| crystal | space group | system | method | remark | result |
|---|---|---|---|---|---|
| beta-Si<sub>3</sub>N<sub>4</sub> | - | (C<sub>Si</sub>–V<sub>N</sub>) defect complex, at the N site with 3 Si neighbors (average distance 1.73 Å), spin moment 1 μB in the +2 charge state and 0 μB in the +1 charge state | HISS | one charge is never the lowest (negative U); such values missed their lab check | PL FWHM (0 K, electron capture, initial charge +2) 0.68 eV |
| Be-Ge co-doped wurtzite GaN with 25% Be and 25% Ge on the cation sites | - | no applied stress, one quasirandom Ga<sub>24</sub>Be<sub>12</sub>Ge<sub>12</sub>N<sub>48</sub> supercell, single-domain homogeneous reversal by way of the h-BN-type structure | PBEsol | the same calculation in r2SCAN+rVV10 missed its lab check; real films switch at far lower fields | forward intrinsic coercive field (maximum-slope estimate from the switching path) 37.5 MV/cm; intrinsic coercive field from the maximum slope of the switching path, backward 37.8 MV/cm |
| HfZrO<sub>4</sub> | Pc | (N<sub>O</sub>–N<sub>O</sub>) defect complex, polar orthorhombic phase, Hf and Zr in alternate (001) planes, charge -1, spin 1/2, on the O site with 2 Hf and 1 Zr at a mean 2.11 Å and the O site with 2 Hf and 2 Zr at a mean 2.19 Å, about C1 symmetry, nucleus: O with 2 Zr at 2.14 to 2.26 Å and 2 Hf at 2.15 to 2.25 Å, 2.79 Å from the atom with the most spin | HSE06 | this charge is never the stable one | ¹⁷O HFC principal value A<sub>ii</sub> (lowest in magnitude) -7.00 MHz; oxygen-17 hyperfine interaction tensor eigenvalue with the middle absolute value -7.09 MHz; ¹⁷O HFC principal value A<sub>ii</sub> (greatest in magnitude) -19.6 MHz; core-polarization contribution to the ¹⁷O isotropic hyperfine coupling constant 3.15 MHz |
| bulk GaP (F-43m) in which Mg substitutes for 6.25% of the Ga (N_Mg = 1.5×10²¹ cm⁻³) | - | periodically repeated neutral dopants, lattice constants fixed at the undoped r2SCAN values, no SOC | HSE06 on r²SCAN geometries | not checked against measurements | penetration of the Fermi level into the valence band 0.304 eV; conduction band minimum relative to the Fermi level 2.550 eV |
| monoclinic HfO<sub>2</sub> | - | (Ta<sub>Hf</sub>–N<sub>i</sub>) defect complex, charge +1, spin 1/2, about C1 symmetry, nucleus: O with 2 Hf at 2.07 Å and 1 Ta at 2.09 Å, 2.61 Å from the atom with the most spin | r²SCAN on HSE06 geometries | this charge is never the stable one; the sign means little, as η is near 1 | e²qQ/h for ¹⁷O -1.35 MHz |
| AlAs | F-43m | Be on Al's site at the As core of the perfect 60° dislocation, Burgers vector 1/2⟨110⟩, line along ⟨110⟩, glide plane (111), core structure: glide set, with a 5/7 ring and a single period, one defect per 16.1 Å of line | r2SCAN | - | shortest interatomic distance to Be at the core in charge state +1 2.19 Å; Löwdin atomic charge of Be at the dislocation core (defect charge state +1) 1.39 e; distance r from the core center, most stable site, charge state +1 3.4 Å; excess Voronoi volume of its most stable site in the clean dislocation core, for charge state +1 -5.5 % |
| decomposition of Ni(CH<sub>2</sub>CHCH<sub>2</sub>)<sub>2</sub>* to Ni(CH<sub>2</sub>CHCH<sub>2</sub>)(CH<sub>2</sub>CHCH)* + H* over Ni/Si-terminated NiSi(111) in the presence of coadsorbed CH<sub>2</sub>CHCH<sub>2</sub> (1.7 nm⁻²) | - | cell cross-section 1.16 nm^2 | rev-vdW-DF2 | this method missed its lab check on clean surfaces' barriers; the layer rearranges into a higher form than its reference, and a lower one may exist | energy barrier for the surface reaction from the adsorbed initial state 0.76 eV; apparent activation energy relative to the gas-phase reactant -1.37 eV |
| (2×1) Si(100) with one chlorine atom chemisorbed on each atom of the surface dimers | - | etch step Cl2(g) → Cl (held as an anion, near the surface but with no covalent bond to it) + Cl (on the site's own Si and its neighbour Si), with the surface's Si-Si parted (the first reaction of Cl2 near the Si-Ge back bond of (*Ge)(*Si)(*SiCl)SiCl; Ge in place of one of the site's Si neighbours), supercell cross-section 1.18 nm² | HSE06-D3(BJ)//r²SCAN+rVV10 | its k-points omit Γ, so the gap may be too wide | calculated initial thin-slab band gap including surface states 1.95 eV; energy of the highest occupied state of the initial slab, referenced to vacuum -6.48 eV; LUMO level of the slab before the etch step (E<sub>vac</sub> = 0) -4.53 eV; calculated thin-slab energy gap at the reaction saddle point, taking surface states into account 1.71 eV; calculated electronic band gap of the product-adsorbed thin slab, with surface states included 1.20 eV |
| isolated Ta adatom at the A-type step (square microfacet) of Hf(0001) | - | - | transition-state theory on RPBE with PBEsol's prefactor | the same calculation in r2SCAN+rVV10 missed its lab check on barriers; functionals disagree on its spin; the slab's magnetism may be an artefact | hopping rate per path along the step edge, at its foot, at 25 °C 0.0079 s⁻¹; hopping rate per path along the step edge, at its foot, at 100 °C 6.6 s⁻¹; hopping rate per path along the step edge, at its foot, at 250 °C 14000 s⁻¹; hopping rate per path along the step edge, at its foot, at 400 °C 990000 s⁻¹ |
| 4H-SiC | - | (C<sub>Si</sub>–Sc<sub>Si</sub>) defect complex, 4H polytype, charge -1, C1 symmetry, local vibrational mode: the 3rd highest of 5, in a phonon gap | r2SCAN | its lab check passed, but had no case like this | harmonic wavenumber ν̃ 680 cm⁻¹; vibrational wavenumber in the harmonic approximation using a cell with 96 sites and a single k point 678 cm⁻¹; harmonic vibrational wavenumber after ¹²C → ¹³C isotopic substitution of the defect's C 677 cm⁻¹ |
| amorphous phase of In-Ga-Zn-O with 3:2:1 cation stoichiometry | - | O atom (bonded to 1 In and 2 Ga; 3.44 Å from the defect) at an O vacancy with two H 2.1 and 4.1 Å away (charge +2; as one H on metal and a hydroxyl; the missing O was bonded to 1 In and 2 Ga; the metals nearest to the vacant site are Ga at 2.4 Å, In at 2.5 Å, Ga at 2.6 Å, In at 3.2 Å and In at 3.3 Å) | LAK on r²SCAN geometries | such values missed their lab check; a learned potential made the glass | ¹⁷O QCC (C_Q) 3.92 MHz |
| bare C54-TiSi2(001) | - | F atom (bonded to Ti; one of 2 alike) of intact adsorbed TiF4, coverage 0.64 per nm² | r²SCAN ΔSCF on r²SCAN+rVV10 geometries | its lab check passed, but had no case like this; the thin slab distorts; the surface is metastable, as it has a lower form | F 1s BE (vs. E<sub>F</sub>, one-point calibration to experiment) 683.95 eV |